Simulation summary

FeTa2S6 in C2/m by r²SCAN+rVV10 -> highest spin moment in any atom-centred sphere 2.39 μB
FeSn2F6 in P-1, #2 by r²SCAN+U+rVV10 -> highest spin moment in any atom-centred sphere 3.47 μB
BaMnPF in P4/nmm by r2SCAN -> highest spin moment in any atom-centred sphere 3.85 μB
LuWO4 in I41/a, #88 by r²SCAN+U -> highest spin moment in any atom-centred sphere 0.39 μB
Sc2MgMnC in P4/mmm, #123 by r2SCAN -> highest spin moment in any atom-centred sphere 2.97 μB
Co3MnO8 in R-3m by r²SCAN+U+rVV10 -> highest spin moment in any atom-centred sphere 2.64 μB
NbVC2 in R-3m, #166 by r2SCAN -> highest spin moment in any atom-centred sphere 0.32 μB
FrRbVSe3 in C2/m, #12 by r²SCAN+rVV10 -> highest spin moment in any atom-centred sphere 0.55 μB